Calculated properties

(11-21) ScPtIn surface (space group P-62m, hexagonal), alternate slab termination by DFT-r2SCAN => surface energy per unit area 1.30 J m⁻²
HfCuGe2 (space group P4/nmm), (111) surface by DFT-r2SCAN => surface energy per unit area 1.57 J m⁻²
(331) DyCu4Hg surface (space group F-43m, cubic) by DFT-r2SCAN => surface energy per unit area 1.58 J m⁻²
(102) cesium ferrate surface (space group Pnma, orthorhombic) by DFT-r2SCAN => surface energy per unit area 0.24 J m⁻²
(11-23) CdSnBiAs surface (space group R3m, rhombohedral) by RPBE => surface energy per unit area 0.07 J m⁻²
(110) W7Mo24Pt surface (space group Fm-3m, cubic) by DFT-r2SCAN => surface energy per unit area 3.05 J m⁻²
(11-1) PdGa3(NO2)4(NO3)16 surface (space group C2, monoclinic) by r2SCAN+rVV10 (remark: perhaps lowered by a distortion) => surface energy per unit area 0.25 J m⁻²
(01-15) Sr4Ti3Nb2O15 surface (space group R-3m, rhombohedral) by DFT-r2SCAN => surface energy per unit area 1.10 J m⁻²
(120) Li2CdGeS4 surface (space group Pmn21, orthorhombic) by DFT-r2SCAN => surface energy per unit area 0.33 J m⁻²
(201) ThFe3Al2 surface (space group Cmmm, orthorhombic) by DFT-r2SCAN => surface energy per unit area 1.71 J m⁻²
VIn31Sn16Se16 (space group P2), (001) surface by r2SCAN+rVV10 => surface energy per unit area 0.65 J m⁻²
Cu2GeTeS2 (space group Imm2), (010) surface by DFT-r2SCAN => surface energy per unit area 0.40 J m⁻²